RPBE + dilute-defect thermodynamics predicts that orthorhombic Cu₃Al [Pmmn] (off-stoichiometric with 0.2 at% extra Cu, axes chosen so that a < b) (remark: the same calculation in r2SCAN missed its lab check on diffusion in compounds; a lower path may exist) has an effective activation energy at 300 °C of diffusion by the Al antisite-vacancy pair, formation plus migration (along a) of 2.19 eV and an effective activation energy at 300 °C of diffusion by the divacancy, formation plus migration (along a) of 2.72 eV.